Computed values

| Crystal | System | Functional | Remark | Result |
|---|---|---|---|---|
| densified amorphous SiO2 | one CO molecule, at one cell's lowest site, centred 2.99 Å from the nearest atom of the undisturbed glass, closest contact O to O 2.91 Å, at rest | r²SCAN+rVV10 | the glass is a bond-switching model | harmonic wavenumber ν̃ of the highest-frequency guest mode in a rigid glass matrix 2200 cm-1; guest harm. vib. freq. (2nd highest, glass fixed) 190 cm-1; 3rd highest harmonic frequency of the guest (host atoms fixed) 130 cm-1; 4th highest harmonic normal-mode frequency of the gas species with the glass network fixed 120 cm-1; 5th highest harmonic normal-mode frequency of the gas species with the glass network fixed 110 cm-1; 6th highest harmonic normal-mode frequency of the gas species with the glass network fixed 100 cm-1 |
| amorphous SiOCN network in which 11% of the atoms are hydrogen (simulation cell Si40O40N18C10H14) | one Ne atom, transition state, bottleneck of one cell, ring atoms: 7 Si, 2 N and 5 O, center to nearest atom of unperturbed glass: 1.73 Å, shortest contact: 2.31 Å for Ne–O | r²SCAN+rVV10 | the glass is a bond-switching model | harmonic wavenumber ν̃ of the highest-frequency guest mode in a rigid glass matrix 360 cm-1; guest harm. vib. freq. (2nd highest, glass fixed) 210 cm-1 |
| Si27C18O45H54 model of porous organosilicate glass (SiCOH) with two methyls for every three silicon atoms | one Xe atom, at the transition state in the bottleneck of one simulation cell, centered 2.45 Å from the nearest atom of the unperturbed glass, shortest contact Xe···H 2.88 Å | r²SCAN+rVV10 | the glass is a bond-switching model; the top is approximate, as no saddle converged | harmonic wavenumber ν̃ of the highest-frequency guest mode in a rigid glass matrix 60 cm-1; guest harm. vib. freq. (2nd highest, glass fixed) 30 cm-1 |